Computed values

2H-aluminum nitride / GW (G₀W₀@LDA) / calculated smallest direct gap 5.694 eV [lab value: band gap = 6.1 eV (wurtzite, 0 K)]
alpha-tin selenide, (100)-plane biaxial strain: +2.4% / PBE0@PBE (remark: doubtful: the step to a band edge, which was taken from another method's bands, may not hold here) / calculated smallest direct gap 1.918 eV [lab value: unstrained SnSe (orthorhombic, Pnma): smallest direct gap = 1.2 eV (300 K)]
cubic SrTiO3 [Pm-3m], +1.5% biaxial strain in the (001) plane / GW (G₀W₀@PBE) / calculated smallest direct gap 3.574 eV [lab value: unstrained SrTiO3 (cubic perovskite, Pm-3m): smallest direct gap = 3.75 eV]
cubic perovskite cesium lead fluoride, +0.5% uniaxial deformation along [001] / GGA-PBE / calculated smallest direct gap 2.706 eV